Simulation summary

At the r2SCAN+rVV10 on rev-vdW-DF2 geometries level, an ordered monolayer of the phosphonic acid C12H24F3O3P (R-PO(OH)2 → RPO3H* + ½ H2, R = 12,12,12-trifluorododecyl) on adsorbate-free Al(111) surface (surface density 4.15 molecules per nm², 2 in each cell) (remark: this kind of calculation missed its lab check; such changes were mostly too negative; a thicker slab binds a little more weakly) shows a change in work function on coating of -0.39 eV.
According to r2SCAN+rVV10 on rev-vdW-DF2 geometries, an ordered monolayer of the sulfonic acid C8H18O3S (R-SO3H → RSO3* + H*, R = octyl, H* on a surface anion) on bare α-Al2O3(1-102) (2.74 molecules per nm², 2 per cell) (remark: this kind of calculation missed its lab check; such changes were mostly too negative) has a change in work function on coating (the step in the vacuum level, with no band bending) of -0.20 eV.